DFT results

[r²SCAN-D4//ωB97X-D3(BJ)] gas-phase electron–LuF₂ collision process yielding the LuF⁺ fragment ion, a neutral F atom and 2 free electrons (remark: not checked against measurements): 0 K thermochemical threshold energy = 13.08 eV
[r²SCAN-D4//ωB97X-D3(BJ)] gas-phase electron–MoO₂I₂ collision process yielding the MoOI₂⁺ fragment ion, a neutral O atom and 2 free electrons (remark: not checked against measurements): 0 K thermochemical threshold energy = 14.72 eV
[PBE0-D3(BJ)//ωB97X-D3(BJ)] the gas-phase dissociative electron attachment e⁻ + SiF3(NEtMe) → SiF3⁻ + NEtMe (remark: not checked against measurements): 0 K thermochemical threshold energy = 2.01 eV
[ωB97M-V//ωB97X-D3(BJ)] the gas-phase dissociative electron attachment e⁻ + HfCl3(O2CH) → HfCl3⁻ + O2CH (remark: not checked against measurements): 0 K thermochemical threshold energy = 4.35 eV
[B2GP-PLYP-D3(BJ)//ωB97X-D3(BJ)] gas-phase dissociative ionization e⁻ + Ni(CO)(PMe3) → Ni(CO) + PMe3⁺ + 2 e⁻ (remark: not checked against measurements): 0 K thermochemical threshold energy = 9.87 eV
[ωB97M-V//ωB97X-D3(BJ)] dipolar dissociation (DD) channel e⁻ + MoCl₄I → I⁻ + [MoCl₄]⁺ + e⁻ (gas phase) (remark: not checked against measurements): 0 K thermochemical threshold energy = 6.39 eV
[PBE0-D3(BJ)//ωB97X-D3(BJ)] the gas-phase dissociative ionization e⁻ + CF3CH2OCF2CHF2 → CHF2CF2OCH2⁺ + CF3 + 2 e⁻, parent molecule: 1,1,2,2-tetrafluoroethyl 2,2,2-trifluoroethyl ether: 0 K thermochemical threshold energy = 11.80 eV
[PBE0-D3(BJ)//ωB97X-D3(BJ)] gas-phase dissociative electron attachment e⁻ + SeH(SiMe3) → Se(SiMe3)⁻ + H (remark: not checked against measurements): 0 K thermochemical threshold energy = 0.83 eV
[PBE0-D3(BJ)//ωB97X-D3(BJ)] gas-phase dissociative ionization e⁻ + Zn(OH)(Me-amd) → Zn(OH) + Me-amd⁺ (rearranged) + 2 e⁻, Me-amd: N,N'-dimethylacetamidinato (remark: not checked against measurements): 0 K thermochemical threshold energy = 11.70 eV
[B2GP-PLYP-D3(BJ)//ωB97X-D3(BJ)] electron-induced loss of a singly charged fluorine cation from gas-phase C₂F₅COF leaving neutral CF₃CF₂CO and 2 free electrons, parent molecule: pentafluoropropionyl fluoride (remark: this method's mean absolute error is over its lab check's limit): 0 K thermochemical threshold energy = 22.31 eV
[PBE0-D3(BJ)//ωB97X-D3(BJ)] dissociative electron ionisation of isolated Zr(SiH₃)₄ (products: Zr(SiH₃)₃, SiH₃⁺, 2 e⁻) (remark: not checked against measurements): 0 K thermochemical threshold energy = 10.50 eV
[r²SCAN-D4//ωB97X-D3(BJ)] the gas-phase dissociative electron attachment e⁻ + GeH3(SiH3) → GeH3 + SiH3⁻ (remark: not checked against measurements): 0 K thermochemical threshold energy = 1.66 eV
[B2GP-PLYP-D3(BJ)//ωB97X-D3(BJ)] dissociative electron ionisation of isolated TiF₃(NH₂) (products: TiF₃, NH₂⁺, 2 e⁻) (remark: not checked against measurements): 0 K thermochemical threshold energy = 14.64 eV
[PBE0-D3(BJ)//ωB97X-D3(BJ)] dipolar dissociation (DD) channel e⁻ + TiHCl → Cl⁻ + [TiH]⁺ + e⁻ (gas phase) (remark: not checked against measurements): 0 K thermochemical threshold energy = 7.97 eV
[ωB97M-V//ωB97X-D3(BJ)] the gas-phase dissociative ionization e⁻ + Ir(MeCp) → Ir + MeCp⁺ + 2 e⁻ (remark: not checked against measurements; includes a large, rough spin-orbit shift; a ground state's spin is unsure): 0 K thermochemical threshold energy = 10.83 eV
[ωB97M-V//ωB97X-D3(BJ)] the gas-phase ion-pair formation e⁻ + TaCl4(NH2) → TaCl3(NH2)⁺ + Cl⁻ + e⁻ (remark: not checked against measurements): 0 K thermochemical threshold energy = 7.05 eV
[B2GP-PLYP-D3(BJ)//ωB97X-D3(BJ)] dissociative electron capture by gaseous VOBr₂ to give VOBr⁻ and atomic bromine (remark: not checked against measurements): 0 K thermochemical threshold energy = 1.97 eV
[B2GP-PLYP-D3(BJ)//ωB97X-D3(BJ)] gas-phase DEA reaction SCl₂ + e⁻ → SCl + Cl⁻ (remark: not checked against measurements): 0 K thermochemical threshold energy = -1.04 eV
[ωB97M-V//ωB97X-D3(BJ)] dipolar dissociation (DD) channel e⁻ + MnOF₂ → F⁻ + [MnOF]⁺ + e⁻ (gas phase) (remark: not checked against measurements; spin-contaminated): 0 K thermochemical threshold energy = 11.05 eV
[r²SCAN-D4//ωB97X-D3(BJ)] gas-phase dissociative ionization e⁻ + nPrCHO → CH2CH2CHO + CH3⁺ + 2 e⁻, parent molecule: butanal: 0 K thermochemical threshold energy = 13.54 eV
[B2GP-PLYP-D3(BJ)//ωB97X-D3(BJ)] gas-phase dissociative ionization e⁻ + MoOCl(OiPr) → MoO(OiPr)⁺ + Cl + 2 e⁻ (remark: not checked against measurements): 0 K thermochemical threshold energy = 11.76 eV
[B2GP-PLYP-D3(BJ)//ωB97X-D3(BJ)] dissociative electron attachment to gas-phase TaCl₅(C₂H₄) producing TaCl₅⁻ and C₂H₄ (remark: not checked against measurements): 0 K thermochemical threshold energy = -2.11 eV
[ωB97M-V//ωB97X-D3(BJ)] dissociative electron ionisation of isolated MoBr(CO) (products: MoBr, CO⁺, 2 e⁻) (remark: not checked against measurements): 0 K thermochemical threshold energy = 15.52 eV
[CCSD(T)//ωB97X-D3(BJ)] dipolar dissociation (DD) channel e⁻ + POBr → O⁻ + [PBr]⁺ + e⁻ (gas phase) (remark: not checked against measurements): 0 K thermochemical threshold energy = 13.97 eV
[CCSD(T)//ωB97X-D3(BJ)] gas-phase dissociative electron attachment e⁻ + SiMeEt → SiMe⁻ + C2H5 (remark: not checked against measurements): 0 K thermochemical threshold energy = 2.15 eV
[B2GP-PLYP-D3(BJ)//ωB97X-D3(BJ)] gas-phase dissociative electron attachment e⁻ + Hdmpd → dmpd + H⁻, parent molecule: 2,4-dimethyl-1,3-pentadiene, dmpd: 2,4-dimethylpentadienyl radical (remark: not checked against measurements; spin-contaminated): 0 K thermochemical threshold energy = 3.05 eV
[CCSD(T)//ωB97X-D3(BJ)] the gas-phase dissociative electron attachment e⁻ + PtCl(CO)2 → PtCl(CO)⁻ + CO (remark: not checked against measurements): 0 K thermochemical threshold energy = -2.78 eV
[PBE0-D3(BJ)//ωB97X-D3(BJ)] the gas-phase ion-pair formation e⁻ + SiH2(CO) → SiH2⁻ + CO⁺ + e⁻ (remark: not checked against measurements): 0 K thermochemical threshold energy = 14.08 eV
[PBE0-D3(BJ)//ωB97X-D3(BJ)] reaction Au(C₂H₄)(g) + e⁻ → Au⁻(g) + C₂H₄(g) (remark: not checked against measurements): 0 K thermochemical threshold energy = -1.49 eV
[r²SCAN-D4//ωB97X-D3(BJ)] gas-phase electron–CHF₂O collision process yielding the COF₂⁺ fragment ion, a neutral H atom and 2 free electrons, parent molecule: difluoromethoxy radical (remark: not checked against measurements): 0 K thermochemical threshold energy = 12.92 eV
[B2GP-PLYP-D3(BJ)//ωB97X-D3(BJ)] the gas-phase dissociative electron attachment e⁻ + SeCl(SH) → Se(SH)⁻ + Cl (remark: not checked against measurements): 0 K thermochemical threshold energy = 0.42 eV
[PBE0-D3(BJ)//ωB97X-D3(BJ)] gas-phase dissociative electron attachment e⁻ + Rh(C5Me5)(CO)2 → Rh(CO)2 + C5Me5⁻ (remark: not checked against measurements): 0 K thermochemical threshold energy = 2.40 eV